Calculated properties

We ran PBE0-D3(BJ)//ωB97X-D3(BJ) on the bimolecular gas-phase abstraction step GeH3 + InCl3 → GeH3Cl + InCl2 and found that its 298 K reaction enthalpy is -54.6 kJ/mol.
We ran RPBE on r2SCAN geometries on Bi diffusion by exchange with a vacancy in divanadium nitride (V2N) in No. 162 (V-site substitutional–vacancy pair, vacancy also on the V site) (remark: the same calculation in r2SCAN missed its lab check) and found that its E_a for diffusion at constant c_v is 0.72 eV.
We ran r2SCAN+rVV10 on the band of the antisymmetric deformation of CH3 bonded to Al (2 modes per cell) at the reacting site before the step AlMe2* → AlMe* + Me* (earlier: AlMe3 monomer dissociates at its bond to Me) on bare ruthenium (0001) substrate (1.0 nm² supercell) (remark: not checked against measurements; one Me had left the Al atom beforehand, which the equation doesn't show; other bonds also changed, which the equation doesn't show) and found that its surface-normal component of the infrared intensity per cell is 0.0 km/mol.
When the Si_C-Ti_Si associate in 4H-silicon carbide (energetically preferred configuration in each charge state) is calculated with HSE06 (remark: not checked against measurements), the (0/-1) charge transition level above the VBM at -1.5% hydrostatic volume change is 2.958 eV, the (0/-1) charge transition level above the VBM at +1.5% hydrostatic volume change is 2.896 eV, the CTL (0/-1) referenced to the valence band edge, -2% in-plane biaxial strain on (001) is 2.868 eV, the CTL (0/-1) referenced to the valence band edge, +2% in-plane biaxial strain on (001) is 2.787 eV, the thermodynamic transition level (0/-1) relative to the valence band maximum, uniaxial stress along [100] giving -1% strain, energetically preferred orientation is 2.853 eV and the thermodynamic transition level (0/-1) relative to the valence band maximum, uniaxial stress along [100] giving +1% strain, energetically preferred orientation is 2.871 eV.
When an O atom (of a hydroxyl; neighbours In at 2.12 Å (which has 6 O), In at 2.14 Å (6 O); H at 0.978 Å; 0.98 Å from the defect) at interstitial H (charge +1; as a hydroxyl; nearest metals Zn at 2.3 Å, In at 2.5 Å, In at 2.6 Å, In at 2.8 Å and In at 2.9 Å) in amorphous In-Zn-O with In:Zn = 1:2 is calculated with LAK ΔSCF on r2SCAN geometries (remark: a learned potential made the glass; without the cell's charged background, about 0.2 eV higher per unit of positive charge), the E_B(O 1s) − ⟨E_B(O 1s, defect-free film)⟩ is 1.07 eV.
When a V_O–N pair near the monoclinic HfO2(001)/amorphous SiO2 heterointerface (a-SiO2 side of interface 1, d = 0.6 Å) is calculated with HSE06 (remark: one site in one model; its depth differs with its charge), the net spin magnetic moment in charge state +2 is 1 Bohr magnetons, the length of the shortest bond formed by the N atom, with O, charge state +2 is 1.347 angstrom, the IAO-based partial atomic charge on N at total charge +2 is -0.37 e and the maximum on-site spin moment from Hirshfeld partitioning, on N, charge state +2 is 0.65 Bohr magnetons.
When Cu on Ge's site in diamond-cubic Ge in Fd-3m (at the measured lattice, charge -2, spin 1/2, about Cs symmetry, nucleus: Ge with 4 Ge at 2.45 Å, 4.09 Å from the atom with the most spin, mean of 3 alike) is calculated with DD-PBE0 on HSE06 geometries (remark: probably depends on the cell's size; sensitive to the k-mesh), the Voronoi atomic spin population ρ is 0.018 electrons.
When a Ga atom (neighbours O at 1.83, 1.94, 1.94, 1.95 and 2.07 Å; nearest metal Ga at 3.16 Å; 5.96 Å from the defect) at an O vacancy holding one H (charge 0; as H on metal; the missing O was bonded to 3 Ga; nearest metals Ga at 1.5 Å, Ga at 2.9 Å, Ga at 3.1 Å, Ga at 3.2 Å and Ga at 3.3 Å) in amorphous Ga-Zn-O with Ga:Zn = 5:1 is calculated with LAK on r2SCAN geometries (remark: not checked against measurements; a learned potential made the glass; the isotropic part lacks core polarization; this form is never the stable one in HSE06), the isotropic hyperfine coupling a_iso of gallium-69 is 67.8 MHz, the ⁶⁹Ga hyperfine tensor eigenvalue closest to zero is 64.1 MHz, the ⁶⁹Ga hyperfine principal value (intermediate in magnitude) is 64.3 MHz and the gallium-69 principal hyperfine parameter A of largest magnitude is 75.0 MHz.
When an O atom (bonded to 1 Ga and 2 Zn; 3.12 Å from the defect) at an O vacancy holding one H (charge +1; as H on metal; the missing O was bonded to 1 Ga and 3 Zn; nearest metals Zn at 1.7 Å, Zn at 2.1 Å, Ga at 2.7 Å, Zn at 2.7 Å and Ga at 3.5 Å) in amorphous In-Ga-Zn oxide (In:Ga:Zn = 1:3:6) is calculated with r2SCAN (remark: such values missed their lab check; a learned potential made the glass), the ¹⁷O QCC (C_Q) is 3.56 MHz and the EFG tensor asymmetry is 0.53.
We ran r2SCAN+rVV10 on single-layer AlInSe2Te with the α-In2Se3 structure, layer sequence Se–Al–Te–In–Se from the bottom (polar structure (tetrahedral metal below), homogeneous reversal with the lattice fixed, starting from tetrahedral metal below and octahedral above, s is the all-atom path length) (remark: not checked against measurements) and found that its energy change from the starting configuration at s = 0.38 Å is 2.9 meV per 5-atom cell, its energy change from the starting configuration at s = 0.77 Å is 8.8 meV per 5-atom cell, its energy change from the starting configuration at s = 1.17 Å is 16.1 meV per 5-atom cell, its energy change from the starting configuration at s = 1.55 Å is 21.8 meV per 5-atom cell, its energy change from the starting configuration at s = 1.94 Å is 18.4 meV per 5-atom cell and its energy change from the starting configuration at s = 2.33 Å is 3.3 meV per 5-atom cell.
We ran PBEsol on HSE06 geometries on an O vacancy with added H and F (charge +2; 0.3 Å into the amorphous InGaZnO4 from the interface; nearest its centre are F at 1.0 Å, Si at 1.4 Å and O at 1.6 Å) in a stack of amorphous SiO2 on an amorphous InGaZnO4 substrate (remark: atoms' shifts narrowly missed their lab check; one small model of the interface; includes a wider rearrangement of the stack) and found that its initial-state contribution to the defect-induced Si 2p binding-energy shift of an atom 1.4 Å from the defect's center is 1.15 eV, its initial-state contribution to the defect-induced O 1s binding-energy shift of an atom 1.6 Å from the defect's center is 1.87 eV, its initial-state contribution to the defect-induced O 1s binding-energy shift of an atom 2.5 Å from the defect's center is 0.81 eV, its initial-state contribution to the defect-induced O 1s binding-energy shift of an atom 2.7 Å from the defect's center is 0.65 eV, its initial-state contribution to the defect-induced Zn 2p binding-energy shift of an atom 2.7 Å from the defect's center is 0.64 eV and its initial-state contribution to the defect-induced O 1s binding-energy shift of an atom 2.8 Å from the defect's center is 0.82 eV.
When Pt on Zr's site in monoclinic ZrO2 in P21/c (charge +1, spin 1/2, about C1 symmetry, nucleus: Zr with 7 O at 2.04 to 2.34 Å, 2.34 Å from the atom with the most spin) is calculated with HSE06 (remark: hardly checked against measurements for such a metal; the isotropic part is numerically unsure by about 3 MHz; the isotropic part lacks core polarization), the isotropic ⁹¹Zr HFCC is 5.69 MHz.
When the Pd_6 cluster on the clean wurtzite ZnO(10-10) surface (lowest-energy structure found, unreacted with the surface) is calculated with HSE06+D3(BJ)//r2SCAN+rVV10 (remark: the same calculation in r2SCAN+rVV10 missed its lab check), the binding energy per atom relative to isolated adatoms (positive = bound) is 0.73 eV, the E_bind per atom, free-atom reference (positive = stable) is 2.48 eV and the energy required to break up into separate 4- and 2-atom clusters on the surface is 1.34 eV.
We ran HSE06 on Cu on Dy's site in Dy2O3 in Ia-3 (on the 8a site with 6 O neighbours at a mean 2.28 Å, with the pure elements as reservoirs) (remark: the guest's 4f shell is frozen; not checked against measurements) and found that its defect formation energy of the -2 charge state for E_F at the valence band edge is 14.77 eV.
When the band of the Si-O stretch of O bonded to Mo and Si (mixed with the antisymmetric Mo-O stretch of O bonded to Mo and Si; one mode per cell) at the reacting site after the step O-H* + O-MoOCl3* → (O)2MoOCl2* + HCl (earlier: MoOCl4 binds at O-H and loses Cl as HCl) on amorphous SiO2 with 4.1 OH per nm² (1.5 nm² cell) is calculated with rev-vdW-DF2 (remark: such values missed their lab check in r2SCAN+rVV10; one small patch, and a learned potential made the glass; the product may have lower forms), the ω_harm is 880 cm^-1.
When TiF4(ads) → TiF3(ads) + F(ads) on Ti5Si3(0001) with mixed Si/Ti termination is calculated with RPBE//rev-vdW-DF2 (remark: this method puts whole depositions too far uphill; the program warned about an electronic state), the ΔE_r (each adsorbed species calculated separately) is -1.15 eV.
When C diffusion along the coincidence interface of Cu(111) with Ru(0001) (matched at 13:12 surface cells, rotated by 16.1°, Ru strained by -2.7% and -2.7%) is calculated with PBEsol (remark: the same calculation in r2SCAN missed its lab check; an idealized interface), the interstitial C E_m ∥ [-101] is 1.08 eV and the interstitial C E_m ∥ [1-21] is 1.08 eV.
We ran optB86b-vdW on r2SCAN geometries on the point defect Al_Si in dinickel silicide (Ni2Si) in No. 62 (remark: not checked against measurements) and found that its solution energy of Al relative to bulk Al and bulk Si is -0.07 eV.
When the F_O-Lu_Hf associate in baddeleyite-type hafnia (charge -1, spin 1/2, on the O site with 3 Hf at a mean 2.08 Å, about C1 symmetry, nucleus: F with 2 Hf at 2.16 to 2.22 Å, 1 Lu at 2.23 Å and 1 O at 2.48 Å, part of the defect, 2.16 Å from the atom with the most spin) is calculated with DD-PBE0 on HSE06 geometries, the a_iso(¹⁹F) is 12.7 MHz, the anisotropic ¹⁹F hyperfine constant b (A∥ = a + 2b) is 6.20 MHz and the Voronoi atomic spin population ρ is 0.010 electrons.
We ran ωB97M-V/C-PCM//B3LYP-D4 on Ge-Cl cleavage by H3PO4(aq) in Ge(OH)3-Cl (1 M etchant, 3 more waters treated explicitly, associative channel) (remark: this method missed its lab check) and found that its relative Gibbs energy of intermediate 1 (adduct, 25 °C, separated reactants = 0) is -16.7 kJ/mol.
We ran transition-state theory on r2SCAN+rVV10 on a single Ta adatom on Cu(110) under 3% of biaxial compression (remark: not checked against measurements; the adatom is metastable, as it's lower once it enters or rearranges the surface; the adatom is partly embedded, or the surface buckles under it; the prefactor is assumed, and may be tenfold off) and found that its single-path rate of place exchange between adatom and surface atom at 25 °C is 6.3e+09 s⁻¹, its single-path rate of place exchange between adatom and surface atom at 100 °C is 2.4e+10 s⁻¹ and its single-path rate of place exchange between adatom and surface atom at 250 °C is 1.1e+11 s⁻¹.
When the reaction Ir(Cp)* + O* → Ir* + cyclo[CH(O)CHCHCHCH]* on Ir(100) is calculated with harmonic transition-state theory on RPBE//rev-vdW-DF2 (remark: the saddle is only one stage's, and another may be higher; DFT didn't follow the whole path; the saddle is mainly another motion than the bond's breaking), the common logarithm of the rate constant of the forward reaction in s⁻¹ per site, at 200 °C and unit coverages is -12.7, the common logarithm of the rate constant of the forward reaction in s⁻¹ per site, at 300 °C and unit coverages is -8.5, the common logarithm of the rate constant of the forward reaction in s⁻¹ per site, at 400 °C and unit coverages is -5.6 and the log₁₀(k_−1/s⁻¹), reverse step, per site with θ = 1 for each reacting adsorbate, T = 300 °C is 4.3.
We ran HSE06 on the point defect Co_i in ordered AlSb0.75As0.25 in No. 215 (atomically ordered alloy, each species in equilibrium with its pure elemental phase) (remark: a lower state may be missing; a hybrid suits this metal reservoir poorly; not checked against measurements) and found that its defect formation energy with E_F halfway between the VBM and CBM is 0.53 eV, its favored charge state for the Fermi level at the gap center is 1 e, its defect formation energy of the +1 charge state for E_F at the valence band edge is -0.19 eV and its defect formation energy of the 0 charge state for E_F at the valence band edge is 1.18 eV.
When dissociation of adsorbed WOF4 into WOF3* and F* on Si-terminated WSi2(112) (tetragonal phase) bearing 4.8 CH3 per nm² (1.24 nm² surface supercell) is calculated with harmonic transition-state theory on RPBE//rev-vdW-DF2 (remark: the layer rearranges into a higher form than its reference, and a lower one may exist; may be too fast, as any rise to the separated fragments isn't counted), the log10(k_1/s⁻¹), forward step, T = 200 °C is -10.4, the log10(k_1/s⁻¹), forward step, T = 300 °C is -6.5, the log10(k_1/s⁻¹), forward step, T = 400 °C is -3.8 and the decadic logarithm of the reactive sticking coefficient at 300 °C in the absence of blocking by the layer is -23.1.
When Os on Ti's site in tetragonal SrTiO3 in I4/mcm (charge +1, spin 3/2, about C1 symmetry, nucleus: O with 1 Os at 1.95 Å, 1 Ti at 2.00 Å and 2 Sr at 2.69 to 2.78 Å, 1.95 Å from the atom with the most spin) is calculated with r2SCAN on HSE06 geometries (remark: some of the distortion may be the host's own), the nuclear quadrupole coupling constant of ¹⁷O is -3.74 MHz and the Voronoi atomic spin population ρ is 0.141 electrons.
We ran HSE06 on V_O in a-In-Nb-O (In:Nb = 5:1) (remark: a learned potential made the glass; not checked against measurements; the RPA puts such levels lower in energy; single trapped electrons weren't searched, and may be lower in hybrids; some of its traps are shallow in r2SCAN, and may ionise in a larger cell; at some sites another trap is over 1 eV lower) and found that its σ of ε(+2/0) over sites is 0.44 eV and its spread (1σ) of the +2/0 defect transition level over sites, once any downhill hop has occurred in each charge state is 0.51 eV.
When the transition state of the gas-phase protolysis MoCp2Cl2 + HI → MoCpCl2I + CpH (step 2 of 2 along the triplet reaction coordinate) is calculated with ωB97X-D3(BJ), the Mo–C separation for the bond that undergoes scission in the reaction is 2.37 angstrom, the Mayer bond order of the reaction's scissile Mo–C bond is 1.39, the H–I separation for the bond that undergoes scission in the reaction is 2.93 angstrom, the Mayer bond order of the reaction's scissile H–I bond is 0.00, the Mo–I separation for the bond created by the reaction is 3.51 angstrom and the Mo–I Mayer BO (bond made in the reaction) is 0.43.
When the gas-phase ligand-exchange reaction Co(CH2CHCH2)(CO)3 + SiH(CH3)3 → CoH(CO)3 + Si(CH2CHCH2)(CH3)3 is calculated with r2SCAN-D4//ωB97X-D3(BJ) (remark: not checked against measurements), the 298 K reaction enthalpy is 89.3 kJ/mol.
We ran LDA on ZrSSe(Se-Zr-S)/SnS2 on sliding AbC AcB → AbC BaC, ZrSSe on top and its atoms listed from the bottom (stacking order: bottom → top, anions: uppercase, in-plane lattices: strained to match) (remark: not checked against measurements) and found that its maximum restoring shear stress for interlayer sliding away from AbC BaC stacking is 508 MPa.
We ran HSE06 + a hydrogenic model with r2SCAN's band mass on the point defect Hf_Pb in galena (lead(II) sulfide) in No. 225 (remark: spin-orbit coupling matters here, and is left out; less sure for a partly filled d or f shell; this method missed its lab check) and found that its (2+/+) charge transition level above the VBM is 0.80 eV, its (2+/+) charge transition level below the CBM is 0.00 eV, its (+/0) charge transition level above the VBM is 0.80 eV and its donor ionization energy (+/0) is 0.00 eV.
We ran HSE06 on the Ti_Hf-Y_Zr associate in ordered Hf0.5Zr0.5O2 in No. 7 (polar orthorhombic phase, Hf and Zr in alternate (001) planes, charge 0, spin 1/2, about C1 symmetry, nucleus: Hf with 7 O at 2.09 to 2.25 Å, 2.11 Å from the atom with the most spin) (remark: hardly checked against measurements for such a metal; a lower, rearranged state exists; the isotropic part lacks core polarization) and found that its isotropic component of the ¹⁷⁷Hf hyperfine tensor is -14.0 MHz and its ¹⁷⁷Hf anisotropic hyperfine parameter b (A∥ = a + 2b) is -0.39 MHz.
We ran PBEsol ΔSCF on r2SCAN+rVV10 geometries on an O atom (in CH2O2; bonded to C, and to Si of the surface) of reacted HCOOH (inserted into a surface Si-Si bond) on Si(100)-(2×1) slab with one NH2 at the same end of every dimer in a row and one H at the opposite end (at a coverage of 0.85/nm²) (remark: not checked against measurements; other products may be lower) and found that its O 1s binding energy shift relative to O bonded to C in gas-phase HCOOH is -2.98 eV.